Compound	Space group	Case	Method	Remark	Result
monoclinic ordered PtS<sub>1.25</sub>Te<sub>0.75</sub>	Pm, No. 6	V<sub>Pt</sub><sup>0</sup> (site 1 of 4), 24 atoms per supercell	rVV10	-	DOS within ~0.4 eV of E<sub>F</sub> 0.419 states/eV per atom
rhombohedral Pd<sub>2</sub>AuSn<sub>4</sub>	R-3m, No. 166	Sn<sub>Au</sub><sup>0</sup>, 28 atoms per supercell	HISS	-	DOS within ~0.4 eV of E<sub>F</sub> 0.287 states/eV per atom
tetragonal SrPd<sub>2</sub>GeP	I4mm, No. 107	Pt<sub>Pd</sub>, 1/10 substitution	DFT (r2SCAN)	-	DOS within ~0.4 eV of E<sub>F</sub> 0.453 states/eV per atom
hexagonal LaCo<sub>4</sub>Ga	P-6m2, No. 187	Cd<sub>Ga</sub>, 1/6 substitution	DFT (PBEsol)	-	DOS within ~0.4 eV of E<sub>F</sub> 1.200 states/eV per atom; spin polarization P close to the Fermi level -56.33 %; net μ<sub>spin</sub> per cell 24.72 Bohr magnetons; largest single-site spin moment (m<sub>max</sub>) 1.410 Bohr magnetons
rhombohedral Mg<sub>4</sub>Pt<sub>2</sub>PdAu	R-3m, No. 166	-	r²SCAN-L	-	DOS within ~0.4 eV of E<sub>F</sub> 0.328 states/eV per atom
Ta3NbCo8	P-4m2	Zr substituting for Ta (next to 12 Co and 4 Ta), 1 in 6	DFT (LDA)	-	DOS within ~0.4 eV of E<sub>F</sub> 1.534 states/eV per atom; spin polarization P close to the Fermi level -6.03 %; net μ<sub>spin</sub> per cell 3.269 Bohr magnetons; largest single-site spin moment (m<sub>max</sub>) 0.229 Bohr magnetons
CeN	Fm-3m	neutral Ce vacancy, 32-atom cell	DFT (r2SCAN)	-	DOS within ~0.4 eV of E<sub>F</sub> 0.807 states/eV per atom; spin polarization P close to the Fermi level 54.96 %; largest single-site spin moment (m<sub>max</sub>) 0.662 Bohr magnetons
La2InGa4Al3	P-4m2	Au substituting for Ga (site 1 of 3), 1 in 12	DFT (r2SCAN)	-	DOS within ~0.4 eV of E<sub>F</sub> 0.372 states/eV per atom
tetragonal TiPt<sub>6</sub>Sn	P4/mmm, No. 123	In<sub>Sn</sub>, 1/4 substitution	hybrid DFT (HSE06)	-	DOS within ~0.4 eV of E<sub>F</sub> 0.295 states/eV per atom
V2W3N5	P-6m2	-	rev-vdW-DF2	-	DOS within ~0.4 eV of E<sub>F</sub> 0.396 states/eV per atom
tetragonal Mo<sub>2</sub>RuAl<sub>5</sub>	P4/mmm, No. 123	Fe<sub>Ru</sub>, 1/4 substitution	DFT (PBEsol)	-	DOS within ~0.4 eV of E<sub>F</sub> 0.666 states/eV per atom; spin polarization P close to the Fermi level -1.38 %; largest single-site spin moment (m<sub>max</sub>) 2.061 Bohr magnetons
trigonal Hf<sub>3</sub>S<sub>2</sub>Te<sub>4</sub>	P3m1, No. 156	I<sub>Te</sub> (site 1 of 4), 1/16 substitution	HISS	-	DOS within ~0.4 eV of E<sub>F</sub> 0.167 states/eV per atom
Sr8AsP5	I-4	-	DFT (PBEsol)	-	DOS within ~0.4 eV of E<sub>F</sub> 0.833 states/eV per atom; arithmetic mean of the Voigt and Reuss shear moduli 22.96 GPa; polycrystalline Young's modulus (Hill) 58.44 GPa; elastic tensor component C<sub>11</sub> 87.15 GPa; elastic tensor component C<sub>12</sub> 20.18 GPa; elastic tensor component C<sub>13</sub> 20.22 GPa
orthorhombic V<sub>3</sub>AlN	Cmcm, No. 63	-	DFT (PBEsol)	-	DOS within ~0.4 eV of E<sub>F</sub> 0.814 states/eV per atom; arithmetic mean of the Voigt and Reuss shear moduli 88.10 GPa; polycrystalline Young's modulus (Hill) 229.0 GPa; Poisson's ratio (Voigt–Reuss–Hill average) 0.299; speed of sound (longitudinal, polycrystalline) 7.503 km/s; aggregate shear-wave velocity V<sub>S</sub> 4.014 km/s
cubic Co<sub>4</sub>InSe<sub>8</sub>	F-43m, No. 216	V<sub>Co</sub><sup>0</sup>, 26 atoms per supercell	DFT (PBEsol)	-	DOS within ~0.4 eV of E<sub>F</sub> 0.642 states/eV per atom
tetragonal Y<sub>2</sub>TaPd<sub>9</sub>	P4/mmm, No. 123	V<sub>Pd</sub><sup>0</sup> (site 4 of 4), 24 atoms per supercell	DFT (PBEsol)	-	DOS within ~0.4 eV of E<sub>F</sub> 0.212 states/eV per atom
orthorhombic MnFe<sub>6</sub>Ga<sub>6</sub>	Immm, No. 71	Mn<sub>Ga</sub><sup>0</sup> (6-fold site), 26 atoms per supercell	hybrid DFT (HSE06)	-	DOS within ~0.4 eV of E<sub>F</sub> 0.300 states/eV per atom; spin polarization P close to the Fermi level -30.18 %; net μ<sub>spin</sub> per cell 41.45 Bohr magnetons; largest single-site spin moment (m<sub>max</sub>) 4.111 Bohr magnetons
trigonal V<sub>6</sub>NiP	P3, No. 143	-	DFT (r2SCAN)	-	DOS within ~0.4 eV of E<sub>F</sub> 1.033 states/eV per atom
orthorhombic VW<sub>3</sub>O<sub>8</sub>	Immm, No. 71	-	hybrid DFT (HSE06)	-	DOS within ~0.4 eV of E<sub>F</sub> 0.093 states/eV per atom; spin polarization P close to the Fermi level -56.03 %; largest single-site spin moment (m<sub>max</sub>) 1.797 Bohr magnetons
tetragonal Hf<sub>4</sub>MnRh<sub>3</sub>	P4/mmm, No. 123	Co<sub>Rh</sub> (next to 8 Hf and 6 Rh), 1/12 substitution	DFT (PBEsol)	-	DOS within ~0.4 eV of E<sub>F</sub> 0.697 states/eV per atom; spin polarization P close to the Fermi level -0.12 %; largest single-site spin moment (m<sub>max</sub>) 0.888 Bohr magnetons
tetragonal ordered YHfZn<sub>1.875</sub>Cd<sub>0.125</sub>	I4mm, No. 107	-	DFT (PBEsol)	-	DOS within ~0.4 eV of E<sub>F</sub> 0.723 states/eV per atom
monoclinic WAs<sub>2</sub>	C2/m, No. 12	-	DFT (r2SCAN)	-	DOS within ~0.4 eV of E<sub>F</sub> 0.379 states/eV per atom
tetragonal ScZrSi	P4/nmm, No. 129	V<sub>Si</sub><sup>0</sup>, 24 atoms per supercell	hybrid DFT (HSE06)	-	DOS within ~0.4 eV of E<sub>F</sub> 0.588 states/eV per atom
CsTcCl6	R-3m	Rb substituting for Cs, 1 in 4	r²SCAN+D3(BJ)	doubtful: the average over energy may be far from the value at the Fermi level itself, and can even change the other way	DOS within ~0.4 eV of E<sub>F</sub> 0.874 states/eV per atom